DFT results

Compound; Space group; System; Functional; Remark; Result
RhCo3Ag3Au; P-4m2, tetragonal; in the RhCo3Ag3Cu lattice; WC; -; "DOS near EF (about ±0.2 eV) 1.106 states/eV per atom; spin polarisation near the Fermi level -70.20 %; largest atomic spin magnetic moment 1.768 Bohr magnetons"
PrMo2Si2C; P4/mmm, tetragonal; (001) in-plane biaxial strain of -1.5%; r²SCAN+rVV10; -; "DOS near EF (about ±0.2 eV) 0.461 states/eV per atom; elastic strain energy 10.70 meV/atom; mean biaxial stress (tension positive) -7.185 GPa"
MoNi3; Pmmm; -; LDA; -; "DOS near EF (about ±0.2 eV) 1.076 states/eV per atom; average Fermi velocity 2.789 10⁵ m/s"
Ru2B3; P63/mmc; at 10 GPa; r²SCAN-L; -; DOS near EF (about ±0.2 eV) 0.199 states/eV per atom
V3Mn4Si; R-3m; +2% uniaxial strain along [1-100], other dimensions held; PBEsol; -; "DOS near EF (about ±0.2 eV) 0.573 states/eV per atom; spin polarisation near the Fermi level -48.91 %; largest atomic spin magnetic moment 0.562 Bohr magnetons; uniaxial tensile stress (negative in compression) 8.056 GPa"
FeCoAl; I4mm; -; r²SCAN; -; "DOS near EF (about ±0.2 eV) 0.486 states/eV per atom; average Fermi velocity 4.625 10⁵ m/s; spin polarisation near the Fermi level -38.12 %; largest atomic spin magnetic moment 2.759 Bohr magnetons"
TaMnPd2; I4/mmm, tetragonal; -; PBEsol; not the ground state; "DOS near EF (about ±0.2 eV) 0.649 states/eV per atom; average Fermi velocity 4.331 10⁵ m/s; spin polarisation near the Fermi level -44.26 %; largest atomic spin magnetic moment 2.766 Bohr magnetons; magnetocrystalline anisotropy constant K (K > 0 for an easy axis) -10.69 MJ/m³; orbital part of the moment on the most strongly magnetic element -0.002 Bohr magnetons"
infinite-layer CaCuO2; -; under +1.8% shear between [001] and [100]; r²SCAN; -; "DOS near EF (about ±0.2 eV) 0.173 states/eV per atom; average Fermi velocity 6.797 10⁵ m/s; elastic strain energy 0.480 meV/atom; shear component of the stress tensor 0.735 GPa"